gaseous Nb(NMe2)5 by PBE0-D3(BJ) => shortest Nb-N distance, centre to ligand 1.984 Å, upper end of the range of central Nb to ligand N distances 2.040 Å, intrinsic atomic orbital partial charge on the central niobium 1.49 e, net atomic charge of the central niobium atom by Bader partitioning 2.52 e
gaseous Nb(NEt2)3⁺, doublet, rearranged, cation of: tris(diethylamido)niobium by ωB97X-D3(BJ) => d_min(Nb–N) 1.910 Å
gaseous Nb(NMe2)5⁺, doublet, cation of: pentakis(dimethylamido)niobium by ωB97X-D3(BJ) => distance from the Nb centre to the nearest ligand N atom 1.944 Å, longest Nb(center)–N(ligand) distance 2.356 Å, minimum bond angle θ(N–Nb–N) 80 °, largest ∠N–Nb–N 173 °
NbN (space group Fm-3m), in tension along [111], other stresses relaxed by r2SCAN (remark: in r2SCAN the structure is unstable, or nearly so, even before it's strained) => min. Nb-N distance at max. stress (neighbors defined at zero strain) 2.54 Å, maximum Nb–N bond length at peak stress (bonds as defined in the unstrained crystal) 2.54 Å